{"compound": "Cd2SSe", "space_group": "P-4m2", "system": "P substituting for S, under +3% of biaxial strain in the (001) plane, 1 in 8", "method": "PBE+D3(BJ)", "remark": "doubtful: it includes the strain energy of another functional's geometry", "substitution energy [eV]": 2.4}
{"compound": "MoTiS2Te2", "space_group": "No. 156", "system": "sulfur-site chlorine (next to 3 Mo), site fraction 1/8", "method": "rev-vdW-DF2", "substitution energy [eV]": 0.5}
{"compound": "Sn2S3Se", "space_group": "No. 46", "system": "tin-site aluminum (next to 5 S and 1 Se), site fraction 1/8", "method": "LAK", "remark": "doubtful: it includes the strain energy of another functional's geometry", "substitution energy [eV]": -0.3}
{"compound": "B2 AlSc", "space_group": "No. 221", "system": "scandium-site zirconium, site fraction 1/16", "method": "DFT-PBEsol", "substitution energy [eV]": 0.3}
{"compound": "GaAlAs2", "space_group": "P3m1", "system": "Be substituting for Al (site 3 of 3), 1 in 12", "method": "rSCAN", "remark": "doubtful: it includes the strain energy of another functional's geometry", "substitution energy [eV]": 1.3}
{"compound": "Si6CGe5", "space_group": "No. 25", "system": "silicon-site boron (site 2 of 4), site fraction 1/12", "method": "rSCAN", "remark": "doubtful: it includes the strain energy of another functional's geometry", "substitution energy [eV]": 1.7}
{"compound": "GaInAsSb", "space_group": "No. 156", "system": "arsenic-site phosphorus, site fraction 1/9", "method": "DFT-PBE", "remark": "doubtful: it includes the strain energy of another functional's geometry", "substitution energy [eV]": 0.2}
{"compound": "Mg14ZnGa", "space_group": "Amm2", "system": "Cu substituting for Mg (site 7 of 7), 1 in 28", "method": "PET-OMat-S (machine-learned potential)", "substitution energy [eV]": 0.1}